The band of the Si-O stretch of OH bonded to Si (mixed with the motion of the slab's own bonds; 3 modes per cell) at the reacting site after the step Ga-O-H* + HfCl4 → Ga-O-HfCl3* + HCl (earlier: GaMe3 binds at O-H and loses Me as CH4, then H2O replaces the grafted group's Me with OH, releasing CH4 (twice)) on OH-terminated α-cristobalite SiO2(101) with 4.9 single Si-OH groups per nm² (cell area 1.6 nm²) was studied in GGA-PBEsol (remark: such values missed their lab check in r2SCAN+rVV10; another conformer than in r2SCAN+rVV10; the product may have lower forms), where its harmonic wavenumber (intensity-weighted mean) equals 956 cm-1.

Within rev-vdW-DF2, the band of the O-H stretch of hydrogen-bonded OH bonded to three La (one mode per cell) at the reacting site after the step O-H* + O-HfCl3* → (O)2HfCl2* + HCl (earlier: HfCl4 binds at O-H and loses Cl as HCl) on hydroxylated (0001) face of La2O3 in the hexagonal phase with an areal density of 10.0 OH per nm² (cell area 1.2 nm²) (remark: such values missed their lab check in r2SCAN+rVV10; one of several forms of this termination; the product may have lower forms) is found to have a harmonic wavenumber of 3352 cm-1.

The band of the antisymmetric Mo-N stretch of N bonded to C and three Mo (the higher in wavenumber of 2 such; one mode per cell) at the reacting site after the step NMe2* → NMe* + CH3* (earlier: NMe2 is adsorbed alone) on pristine Mo(110) slab (cell area 1.1 nm²) was studied in r²SCAN+rVV10 (remark: such values missed their lab check in r2SCAN+rVV10; the product may have lower forms), where its harmonic wavenumber equals 411 cm-1 and its harmonic wavenumber with D in place of H equals 398 cm-1.

The band of the antisymmetric C-H stretch of CH3 bonded to O (4 modes per cell) at the reacting site after the step N-H* + SiPh(OMe)3 → N-SiPh(OMe)2* + MeOH on β-Si3N4(0001) functionalized with NH2 at 6.0/nm² and NH at 6.0/nm² (cell area 1.5 nm²) was studied in rev-vdW-DF2 (remark: such values missed their lab check in r2SCAN+rVV10; the product may have lower forms), where its harmonic wavenumber (intensity-weighted mean) equals 2983 cm-1.

The band of the bend of OH bonded to two Hf (the lower in wavenumber of 2 such; one mode per cell) at the reacting site after the step O-H* + ZrCl4 → O-ZrCl3* + HCl on OH-covered monoclinic HfO2(-111) (2.3 terminal OH nm⁻², 2.3 bridging OH nm⁻²) (cell area 1.3 nm²) was studied in r²SCAN+rVV10 (remark: such values missed their lab check in r2SCAN+rVV10; the product may have lower forms), where its harmonic wavenumber equals 928 cm-1 and its harmonic wavenumber with D in place of H equals 674 cm-1.

Within r²SCAN, the complex formed by O in an interstitial position and N at a substitutional site (O_i–N_Ge) in diamond-cubic germanium (Fd-3m, #227) (at the measured lattice, charge 0, C1 symmetry, local vibrational mode: the 2nd highest of 4) (remark: the cell may be too small) is found to have a harmonic wavenumber of 634 cm-1, a harmonic wavenumber (64-site cell, one k-point) of 621 cm-1, a harmonic wavenumber (¹⁸O in place of ¹⁶O at the defect's O) of 633 cm-1 and a harmonic wavenumber (¹⁵N in place of ¹⁴N at the defect's N) of 615 cm-1.

Within HSE06 at r²SCAN's lattice, the complex formed by N in an interstitial position and Si-site P (N_i–P_Si) in 4H-carborundum (4H polytype, charge +1, C1 symmetry, local vibrational mode: the 2nd highest of 4, mainly a stretch of C-P) is found to have a harmonic wavenumber of 1036 cm-1.

The band of the Mo-Cl stretch of Cl bonded to Mo (one mode per cell) at the reacting site after the step MoO2Cl2 → MoO2Cl* + Cl* on pristine Ir(111) slab (cell area 1.0 nm²) was studied in GGA-PBEsol (remark: such values missed their lab check in r2SCAN+rVV10; the product may have lower forms), where its harmonic wavenumber equals 422 cm-1.

Within r²SCAN+rVV10, the band of the symmetric C-H stretch of CH3 bonded to Al (2 modes per cell) at the reacting site after the step O-H* + AlMe3 → O-AlMe2* + CH4 on amorphous InGaZnO4 with 6.9 OH/nm² (cell area 1.2 nm²) (remark: such values missed their lab check in r2SCAN+rVV10; one small patch, and a learned potential made the glass; the product may have lower forms) is found to have a harmonic wavenumber (intensity-weighted mean) of 2979 cm-1, an anharmonic wavenumber (Morse estimate) of 2850 cm-1 and a harmonic wavenumber with D in place of H of 2140 cm-1.

Within rev-vdW-DF2, the band of the rock of CH3 bonded to Ga (the 2nd highest in wavenumber of 3 such; 2 modes per cell) at the reacting site after the step Ga(CH3)3(g) → Ga(CH3)2* + CH3* (at two bonded surface atoms (bare Si and bare Si)) on Si(110) slab with H atoms on the remaining surface sites (cell area 1.3 nm²) (remark: the product may have lower forms) is found to have a harmonic wavenumber (intensity-weighted mean) of 682 cm-1.

Within GGA-PBEsol, the band of the symmetric C-H stretch of CH3 bonded to O (2 modes per cell) at the reacting site after the step O-H* + SiPh(OMe)3 → O-SiPh(OMe)2* + MeOH on hydroxylated α-Al2O3(0001), with 15.3 bridging OH per nm² (1.4 nm² cell) (remark: such values missed their lab check in r2SCAN+rVV10; the product may have lower forms) is found to have a harmonic wavenumber (intensity-weighted mean) of 2924 cm-1.

Within r²SCAN, the complex formed by Ga-site Si and Ga-site Cd (Si_Ga–Cd_Ga) in wurtzite gallium mononitride (charge 0, C1 symmetry, local vibrational mode: the 10th highest of 10 found about its light atoms, in a phonon gap) (remark: its lab check passed, but had no case like this; the defect has a further local mode, which wasn't calculated) is found to have a harmonic wavenumber of 388 cm-1 and a harmonic wavenumber (³⁰Si in place of ²⁸Si at the defect's Si) of 382 cm-1.

Within GGA-PBEsol, the band of the rock of CH3 bonded to N (the lower in wavenumber of 2 such; one mode per cell) at the reacting site after the step NMe2* → MeN=CH2* + H* (earlier: NMe2 is adsorbed alone) on bare Ru(0001) (1.0 nm² cell) (remark: such values missed their lab check in r2SCAN+rVV10; the product may have lower forms) is found to have a harmonic wavenumber of 1039 cm-1.

The band of the bend of OH bonded to Al (mixed with the Al-O stretch of OH bonded to Al; one mode per cell) at the reacting site after the step O-H* + Hf(NMe2)4 → O-Hf(NMe2)3* + HNMe2 on AlN(10-10), with one OH on each top Al and one H on each top N (0.9 nm² cell) was studied in r²SCAN+rVV10 (remark: noisy force constants; the product may have lower forms), where its harmonic wavenumber equals 699 cm-1 and its harmonic wavenumber with D in place of H equals 560 cm-1.

Within HSE06 at r²SCAN's lattice, the complex formed by Ga-site Si and Ga-site In (Si_Ga–In_Ga) in β-gallium sesquioxide (charge +1, at a 6-fold site of Ga and a 4-fold site of Ga, C1 symmetry, local vibrational mode: the 3rd highest of 4, mainly a stretch of O-Si) (remark: its lab check passed, but had no case like this) is found to have a harmonic wavenumber of 868 cm-1.

Within RPBE at r²SCAN's lattice, the complex formed by Li in an interstitial position and Ga-site Zn (Li_i–Zn_Ga) in cubic gallium monoarsenide (charge 0, C2v symmetry, local vibrational mode: the 2nd highest of 3) is found to have a harmonic wavenumber (64-site cell, one k-point) of 386 cm-1.

Al on Zn's site next to a vacancy of Zn in zinc-blende ZnS (F-43m) (charge -1, Cs symmetry, local vibrational mode: the 4th highest of 5 found about its light atoms, mostly of atoms other than the defect's Al, in a phonon gap) was studied in r²SCAN (remark: its lab check passed, but had no case like this; the defect has a further local mode, which wasn't calculated), where its harmonic wavenumber equals 254 cm-1 and its harmonic wavenumber (³⁴S in place of ³²S at an S 2.21 Å from the defect's Al) equals 252 cm-1.